When Cl at a vacancy of Al near Al on Cu's site in CuAl2 (space group #140) is calculated with r²SCAN (remark: not checked against measurements), the formation energy relative to that of off-center Cl on Cu's site is -0.92 eV.